compound, system, method, remark, result
bilayer of MoSSe (Se-Mo-S from the bottom) on MoSe2 midway between AbA BcB and AbA CaC stacking, "stacking sequence read from the bottom up, capital letters denote anions, lattice-matched by strain", optB86b-vdW, not checked against measurements; sensitive to the choice of valence shells, energy relative to AbA BcB stacking 15.22 meV per unit cell; interlayer spacing between the facing atomic planes 3.314 Å
a parallel bilayer of MoSe2 midway between AbA BcB and AbA CaC stacking, "at +2% biaxial strain, sites lettered from the bottom, anions in capitals", DFT (LDA), not checked against measurements, energy relative to AbA BcB stacking 22.75 meV per unit cell; interlayer spacing between the facing atomic planes 3.141 Å
bilayer of MoSSe (S-Mo-Se from the bottom) on MoSSe (Se-Mo-S from the bottom) in AbA AbA stacking, "stacking sequence read from the bottom up, capital letters denote anions", r2SCAN+rVV10, not checked against measurements, energy relative to AbA BcB stacking 74.74 meV per unit cell; interlayer spacing between the facing atomic planes 3.695 Å
"2L WSe2 (R-type, midpoint of the AbA BcB → AbA CaC path)", "biaxial strain ε = -2%, site order: bottom to top, uppercase = anion", DFT (LDA), not checked against measurements, energy relative to AbA BcB stacking 16.70 meV per unit cell; interlayer spacing between the facing atomic planes 3.257 Å
bilayer of WSSe (Se-W-S from the bottom) on MoSSe (Se-Mo-S from the bottom) with its upper layer shifted 5/6 of the cell's long diagonal from AbA AbA stacking, "sites lettered from the bottom, anions in capitals, strained to a common lattice, AbA BcB is at 1/3", r2SCAN+rVV10, not checked against measurements, energy relative to AbA BcB stacking 39.60 meV per unit cell; interlayer spacing between the facing atomic planes 3.529 Å; electrostatic potential step (vacuum above minus below) -1361.8 mV
bilayer of H-WSTe (Te-W-S from the bottom) on MoSe2 midway between AbA BcB and AbA CaC stacking, "stacking sequence read from the bottom up, capital letters denote anions, lattice-matched by strain", r2SCAN+rVV10, not checked against measurements, energy relative to AbA BcB stacking 9.81 meV per unit cell; interlayer spacing between the facing atomic planes 3.578 Å; electrostatic potential step (vacuum above minus below) -1331.8 mV
"2L MoS2 (R-type, midpoint of the AbA BcB → AbA CaC path)", "biaxial strain ε = -1%, site order: bottom to top, uppercase = anion", r2SCAN+rVV10, not checked against measurements, energy relative to AbA BcB stacking 13.89 meV per unit cell; interlayer spacing between the facing atomic planes 3.231 Å
Janus WSSe (S-W-Se from bottom to top) on monolayer MoSe2 with AbA CaC stacking, "stacking sequence read from the bottom up, capital letters denote anions, lattice-matched by strain", rev-vdW-DF2, not checked against measurements; sensitive to the choice of valence shells, energy relative to AbA BcB stacking 6.18 meV per unit cell; interlayer spacing between the facing atomic planes 3.108 Å
parallel bilayer of H-MoTe2 midway between AbA BcB and AbA CaC stacking, "biaxial strain ε = +2%, site order: bottom to top, uppercase = anion", DFT (LDA), not checked against measurements, energy relative to AbA BcB stacking 30.13 meV per unit cell; interlayer spacing between the facing atomic planes 3.455 Å
a parallel bilayer of WS2 on MoS2 with its upper layer shifted 5/6 of the cell's long diagonal from AbA AbA stacking, "sites lettered from the bottom, anions in capitals, strained to a common lattice, AbA BcB is at 1/3", r2SCAN+rVV10, not checked against measurements, energy relative to AbA BcB stacking 41.69 meV per unit cell; interlayer spacing between the facing atomic planes 3.465 Å; electrostatic potential step (vacuum above minus below) 29.0 mV
a parallel bilayer of H-WTe2 on H-MoTe2 midway between AbA BcB and AbA CaC stacking, "sites lettered from the bottom, anions in capitals, strained to a common lattice", RPA@PBEsol on r2SCAN+rVV10 geometries, "not checked against measurements; sensitive to the layer spacing, which this method didn't relax", energy relative to AbA BcB stacking 18.63 meV per unit cell
"2L WS2 (R-type, midpoint of the AbA BcB → AbA CaC path)", "biaxial strain ε = +4%, site order: bottom to top, uppercase = anion", rev-vdW-DF2, not checked against measurements; sensitive to the choice of valence shells, energy relative to AbA BcB stacking 17.75 meV per unit cell; interlayer spacing between the facing atomic planes 3.113 Å
bilayer of WSSe (Se-W-S from the bottom) on WSe2 midway between AbA BcB and AbA CaC stacking, "stacking sequence read from the bottom up, capital letters denote anions, lattice-matched by strain", DFT (LDA), not checked against measurements, energy relative to AbA BcB stacking 17.05 meV per unit cell; interlayer spacing between the facing atomic planes 3.248 Å; electrostatic potential step (vacuum above minus below) -686.5 mV
bilayer of WSSe (S-W-Se from the bottom) on WSSe (Se-W-S from the bottom) in AbA AbA stacking, "stacking sequence read from the bottom up, capital letters denote anions", r2SCAN+rVV10, not checked against measurements, energy relative to AbA BcB stacking 71.72 meV per unit cell; interlayer spacing between the facing atomic planes 3.718 Å
parallel bilayer of MoSe2 on WSe2 in AbA AbA stacking, "stacking sequence read from the bottom up, capital letters denote anions, lattice-matched by strain", DFT (LDA), not checked against measurements, energy relative to AbA BcB stacking 72.48 meV per unit cell; interlayer spacing between the facing atomic planes 3.808 Å; electrostatic potential step (vacuum above minus below) -17.7 mV
a bilayer of H-WSTe (S-W-Te from the bottom) on WSe2 in AbA AbA stacking, "sites lettered from the bottom, anions in capitals, strained to a common lattice", rev-vdW-DF2, not checked against measurements; sensitive to the choice of valence shells, energy relative to AbA BcB stacking 83.77 meV per unit cell; interlayer spacing between the facing atomic planes 3.694 Å